Computed values

| Crystal | System | Theory | Remark | Result |
|---|---|---|---|---|
| bare rutile TiO2(110) | reaction InMe3 → InMe2* + Me* (dissociative adsorption), cell cross-section 1.15 nm² parallel to the surface | rev-vdW-DF2//r2SCAN+rVV10 | not checked against measurements; sensitive to the slab's thickness | energy of adsorption before reaction, with negative values for bound states -0.79 eV; reaction energy from separated reactants to product -1.02 eV; energy of reaction from isolated reactants to product, at the best site identified -1.31 eV |
| fluorine-terminated bixbyite-type In2O3(111) with a F surface density of 3.4 nm⁻² | ligand transfer F* + Al(CH3)3 → CH3* + AlF(CH3)2, which hands CH3 to a top In atom (originally bonded to 3 O and 3 F; already with 2 CH3 in place of as many F; already 2.7 Å from its original site), simulation cell with a 1.78 nm² cross-section parallel to the surface | HSE06-D3(BJ)//r2SCAN+rVV10 | not checked against measurements; the reagent may bind far more strongly at the surface's O | energy of adsorption before the reaction step (negative if bound) -2.01 eV |